dissociative attachment of a free electron to SiHBr3 (gas phase, products SiBr3⁻ and H) by ωB97M-V//ωB97X-D3(BJ) (remark: not checked against measurements) => 0 K thermochemical threshold energy 0.55 eV
gas-phase dissociative electron attachment e⁻ + ZrF4(NHMe2) → ZrF4⁻ + HNMe2 by PBE0-D3(BJ)//ωB97X-D3(BJ) (remark: not checked against measurements) => 0 K thermochemical threshold energy 0.53 eV
gas-phase dissociative ionization e⁻ + Te(vinyl)2 → Te(vinyl) + C2H3⁺ + 2 e⁻ by ωB97M-V//ωB97X-D3(BJ) (remark: not checked against measurements) => 0 K thermochemical threshold energy 11.02 eV
EI fragmentation of gaseous W(N2) to W⁺ (W(N2) + e⁻ → W⁺ + N2 + 2e⁻) by B2GP-PLYP-D3(BJ)//ωB97X-D3(BJ) (remark: not checked against measurements; a ground state's spin is unsure) => 0 K thermochemical threshold energy 8.26 eV
dissociative attachment of a free electron to SeOCl (gas phase, products SeCl⁻ and O) by CCSD(T)//ωB97X-D3(BJ) (remark: not checked against measurements) => 0 K thermochemical threshold energy 1.49 eV
dissociative attachment of a free electron to WCl(NH2) (gas phase, products W(NH2)⁻ and Cl) by r2SCAN-D4//ωB97X-D3(BJ) (remark: not checked against measurements; a ground state's spin is unsure) => 0 K thermochemical threshold energy 4.32 eV
the gas-phase dissociative electron attachment e⁻ + TiCl4(SMe2) → TiCl3(SMe2)⁻ + Cl by r2SCAN-D4//ωB97X-D3(BJ) (remark: not checked against measurements) => 0 K thermochemical threshold energy 2.15 eV
electron-induced dipolar dissociation of gaseous CHF2I into H⁻ and CF2I⁺ by CCSD(T)//ωB97X-D3(BJ) (remark: not checked against measurements) => 0 K thermochemical threshold energy 11.53 eV
the gas-phase dissociative electron attachment e⁻ + NHF → NF + H⁻ by PBE0-D3(BJ)//ωB97X-D3(BJ) (remark: not checked against measurements) => 0 K thermochemical threshold energy 2.50 eV
gas-phase reaction e + SnCl2(OH) → OH⁺ + SnCl2 + 2e by r2SCAN-D4//ωB97X-D3(BJ) (remark: not checked against measurements) => 0 K thermochemical threshold energy 14.94 eV
gas-phase ion-pair formation e⁻ + Fe(acac) → Fe⁺ + acac⁻ + e⁻, acac: acetylacetonato by B2GP-PLYP-D3(BJ)//ωB97X-D3(BJ) (remark: not checked against measurements; a ground state's spin is unsure) => 0 K thermochemical threshold energy 8.45 eV
the gas-phase ion-pair formation e⁻ + CH2Cl → CH2⁺ + Cl⁻ + e⁻ by PBE0-D3(BJ)//ωB97X-D3(BJ) (remark: not checked against measurements) => 0 K thermochemical threshold energy 11.08 eV
ionizing electron–ZnCl(OH) collision in the gas phase that yields the ZnCl cation, a neutral OH fragment and 2 free electrons by CCSD(T)//ωB97X-D3(BJ) (remark: not checked against measurements) => 0 K thermochemical threshold energy 13.16 eV
dissociative electron attachment to gas-phase RuH2(PF3)3 forming PF3⁻ and RuH2(PF3)2 by r2SCAN-D4//ωB97X-D3(BJ) (remark: not checked against measurements) => 0 K thermochemical threshold energy 2.11 eV
gas-phase dissociative ionization e⁻ + Ru(iPrCp) → Ru⁺ + iPrCp + 2 e⁻ by ωB97M-V//ωB97X-D3(BJ) (remark: not checked against measurements; an atom's spin-orbit lowering may be too small) => 0 K thermochemical threshold energy 10.18 eV
the gas-phase dissociative ionization e⁻ + AlMe(PH3) → AlMe⁺ + PH3 + 2 e⁻ by CCSD(T)//ωB97X-D3(BJ) (remark: not checked against measurements) => 0 K thermochemical threshold energy 7.94 eV
gas-phase EI fragmentation HOCH2CH2OH + e⁻ → [HOCH2CH2O]⁺ (rearrangement ion) + H + 2e⁻, parent molecule: ethylene glycol by r2SCAN-D4//ωB97X-D3(BJ) => 0 K thermochemical threshold energy 10.75 eV
ZrF2 + H⁺ + 2e⁻ channel in the electron ionization of gas-phase ZrHF2 by ωB97M-V//ωB97X-D3(BJ) (remark: not checked against measurements; a ground state's spin is unsure) => 0 K thermochemical threshold energy 16.72 eV
reaction MoSCl3(g) + e⁻ → MoCl3(g) + S⁻(g) by PBE0-D3(BJ)//ωB97X-D3(BJ) (remark: not checked against measurements) => 0 K thermochemical threshold energy 1.89 eV
gas-phase dissociative electron attachment e⁻ + AsH2Ph → AsHPh + H⁻ by ωB97M-V//ωB97X-D3(BJ) (remark: not checked against measurements) => 0 K thermochemical threshold energy 2.18 eV
the gas-phase dissociative ionization e⁻ + BCl2(NHMe) → BCl(NHMe)⁺ + Cl + 2 e⁻ by r2SCAN-D4//ωB97X-D3(BJ) (remark: not checked against measurements) => 0 K thermochemical threshold energy 11.79 eV
dissociative attachment of a free electron to MoF5 (gas phase, products MoF4⁻ and F) by r2SCAN-D4//ωB97X-D3(BJ) (remark: not checked against measurements) => 0 K thermochemical threshold energy 2.13 eV
process MgS(g) + e⁻ → Mg(g) + S⁺(g) + 2e⁻ by B2GP-PLYP-D3(BJ)//ωB97X-D3(BJ) (remark: not checked against measurements) => 0 K thermochemical threshold energy 12.34 eV
gas-phase dissociative electron attachment e⁻ + SH(OEt) → SH + OEt⁻ by CCSD(T)//ωB97X-D3(BJ) (remark: not checked against measurements) => 0 K thermochemical threshold energy 0.89 eV
reaction SiOF(g) + e⁻ → SiF(g) + O⁻(g) by ωB97M-V//ωB97X-D3(BJ) (remark: not checked against measurements) => 0 K thermochemical threshold energy 4.13 eV
gas-phase dissociative ionization e⁻ + PdH(acac) → Pd(acac) + H⁺ + 2 e⁻, acac: acetylacetonato by ωB97M-V//ωB97X-D3(BJ) (remark: not checked against measurements) => 0 K thermochemical threshold energy 15.62 eV
CoF(CO)2⁻ + CO⁺ ion-pair channel of gas-phase CoF(CO)3 under electron impact by ωB97M-V//ωB97X-D3(BJ) (remark: not checked against measurements; a ground state's spin is unsure; spin-contaminated) => 0 K thermochemical threshold energy 13.60 eV
BF3⁻ + NH3⁺ ion-pair channel of gas-phase BF3(NH3) under electron impact by CCSD(T)//ωB97X-D3(BJ) (remark: not checked against measurements) => 0 K thermochemical threshold energy 11.60 eV
gas-phase dissociative electron attachment e⁻ + Si(OtBu)2 → Si(OtBu) + OtBu⁻ by B2GP-PLYP-D3(BJ)//ωB97X-D3(BJ) (remark: not checked against measurements) => 0 K thermochemical threshold energy 3.00 eV
gas-phase dissociative electron attachment e⁻ + AlMe3(AsH3) → AlMe2(AsH3) + CH3⁻ by PBE0-D3(BJ)//ωB97X-D3(BJ) (remark: not checked against measurements) => 0 K thermochemical threshold energy 3.46 eV
the gas-phase ion-pair formation e⁻ + SnF3(NH2) → SnF3⁻ + NH2⁺ + e⁻ by r2SCAN-D4//ωB97X-D3(BJ) (remark: not checked against measurements) => 0 K thermochemical threshold energy 9.96 eV
gas-phase dissociative ionization e⁻ + SiMe(NMe2)3 → Si(NMe2)3⁺ + CH3 + 2 e⁻ by ωB97M-V//ωB97X-D3(BJ) (remark: not checked against measurements) => 0 K thermochemical threshold energy 8.82 eV